Computed values

Hg4 Mg2 S1 Te5 in No. 156; PBEsol; Hill shear modulus 13.02 GPa; E_VRH 35.34 GPa; elastic stiffness coefficient c11 62.64 GPa; elastic stiffness coefficient c12 32.78 GPa; elastic stiffness coefficient c13 28.16 GPa; elastic stiffness coefficient c33 68.07 GPa
Ba1 Ca1 O6 Ra1 S1 in No. 216; vdW-DF2; Hill shear modulus 63.16 GPa; E_VRH 158.1 GPa; elastic stiffness coefficient c11 174.1 GPa; elastic stiffness coefficient c12 71.99 GPa; elastic stiffness coefficient c44 72.80 GPa
Mo1 Nb2 Ru1 in No. 123; PET-OMAD-S (machine-learned potential); Hill shear modulus 87.80 GPa; E_VRH 232.8 GPa; elastic stiffness coefficient c11 333.1 GPa; elastic stiffness coefficient c12 183.1 GPa; elastic stiffness coefficient c13 150.6 GPa; elastic stiffness coefficient c33 367.5 GPa
Mg1 Ni1 Zn5 in No. 123; MACE-MPA-0 (machine-learned potential); Hill shear modulus 14.24 GPa; E_VRH 39.59 GPa; elastic stiffness coefficient c11 89.68 GPa; elastic stiffness coefficient c12 46.03 GPa; elastic stiffness coefficient c13 54.93 GPa; elastic stiffness coefficient c33 60.16 GPa
Mg2Rh3In in Cmmm; PET-OMat-S (machine-learned potential); Hill shear modulus 63.75 GPa; E_VRH 163.7 GPa; Voigt-Reuss-Hill Poisson ratio ν_VRH 0.284; speed of sound (longitudinal, polycrystalline) 5.054 km s⁻¹; transverse acoustic velocity v_T in polycrystalline form 2.778 km s⁻¹; θ_D from elastic constants 367.2 K
Al1 Ir1 Mn1 Ta1 in No. 216; PBEsol; Hill shear modulus 130.5 GPa; E_VRH 334.3 GPa; elastic stiffness coefficient c11 422.9 GPa; elastic stiffness coefficient c12 170.6 GPa; elastic stiffness coefficient c44 133.4 GPa; Voigt-Reuss-Hill Poisson ratio ν_VRH 0.281
B2 Ca1 Ge1 O6 in No. 148; PBEsol; Hill shear modulus 71.04 GPa; E_VRH 181.8 GPa; elastic stiffness coefficient c11 322.6 GPa; elastic stiffness coefficient c12 96.30 GPa; elastic stiffness coefficient c13 80.02 GPa
Pb6CdS7 in I4/mmm; PET-OMAD-S (machine-learned potential); Hill shear modulus 21.82 GPa; E_VRH 57.07 GPa; elastic stiffness coefficient c11 83.41 GPa; elastic stiffness coefficient c12 55.03 GPa; elastic stiffness coefficient c13 12.20 GPa; elastic stiffness coefficient c33 120.0 GPa
C1 In1 Zr2 in No. 160; PET-MAD-S 1.6 (machine-learned potential); Hill shear modulus 65.92 GPa; E_VRH 163.3 GPa; elastic stiffness coefficient c11 221.0 GPa; elastic stiffness coefficient c12 62.54 GPa; elastic stiffness coefficient c13 48.56 GPa; elastic stiffness coefficient c33 181.6 GPa
Au6 In3 Nb2 Ta1 in No. 65; PET-OMAD-S (machine-learned potential); Hill shear modulus 19.31 GPa; E_VRH 54.96 GPa; Voigt-Reuss-Hill Poisson ratio ν_VRH 0.423; speed of sound (longitudinal, polycrystalline) 3.164 km s⁻¹; transverse acoustic velocity v_T in polycrystalline form 1.157 km s⁻¹; θ_D from elastic constants 148.8 K
Ca2 Ga1 O6 Sb1 in No. 12; PBEsol; Hill shear modulus 72.78 GPa; E_VRH 190.2 GPa; Voigt-Reuss-Hill Poisson ratio ν_VRH 0.307; speed of sound (longitudinal, polycrystalline) 7.022 km s⁻¹; transverse acoustic velocity v_T in polycrystalline form 3.707 km s⁻¹
As1 K2 O8 P1 Sr2 in No. 38; MACE-MPA-0 (machine-learned potential); Hill shear modulus 32.77 GPa; E_VRH 82.87 GPa; Voigt-Reuss-Hill Poisson ratio ν_VRH 0.264; speed of sound (longitudinal, polycrystalline) 5.387 km s⁻¹; transverse acoustic velocity v_T in polycrystalline form 3.049 km s⁻¹; θ_D from elastic constants 397.4 K
BaZn3In in I4mm; PET-MAD-S 1.6 (machine-learned potential); Hill shear modulus 15.35 GPa; E_VRH 41.03 GPa; elastic stiffness coefficient c11 83.06 GPa; elastic stiffness coefficient c12 9.03 GPa; elastic stiffness coefficient c13 35.80 GPa; elastic stiffness coefficient c33 49.30 GPa
PtS-type platinous oxide; PBEsol; Hill shear modulus 40.25 GPa; E_VRH 113.6 GPa; elastic stiffness coefficient c11 269.6 GPa; elastic stiffness coefficient c12 147.2 GPa; elastic stiffness coefficient c13 198.0 GPa; elastic stiffness coefficient c33 355.6 GPa
Mo1 O6 Rb1 Te1 in No. 149; PET-OMat-S (machine-learned potential); Hill shear modulus 14.24 GPa; E_VRH 38.78 GPa; elastic stiffness coefficient c11 125.0 GPa; elastic stiffness coefficient c12 100.3 GPa; elastic stiffness coefficient c13 14.87 GPa; elastic stiffness coefficient c33 36.65 GPa
Cu2 Hg2 Mg1 Sr1 in No. 164; PET-OMAD-S (machine-learned potential); Hill shear modulus 21.77 GPa; E_VRH 57.89 GPa; elastic stiffness coefficient c11 107.0 GPa; elastic stiffness coefficient c12 63.93 GPa; elastic stiffness coefficient c13 30.72 GPa; elastic stiffness coefficient c33 70.16 GPa